First-principles data

Compound, System, Theory, Remark, ¹¹⁵In nuclear quadrupole coupling constant (C_Q) [MHz]
underdense amorphous InGaZnO4 of density 5.24 g/cm³, "In atom (bonded to 6 O; 3.97 Å from the defect) at an O vacancy holding two H (charge 0; as two H on metals; the missing O was bonded to 2 In and 1 Ga; nearest metals Ga at 1.8 Å, In at 2.3 Å, In at 2.4 Å, Ga at 3.2 Å and Ga at 3.4 Å)", HSE06 on r2SCAN geometries, "such values missed their lab check, which had only other elements; a learned potential made the glass", 170